Computed values

| Crystal | Space group | Method | Remark | MgSn5O6–MgGe5O6 mixing energy (Pmm2 endmembers as reference) [meV per atom] |
|---|---|---|---|---|
| Sn4MgGeO6 | Pmm2, No. 25 | LDA | doubtful: it includes the strain energy of another functional's geometry | 4.208 |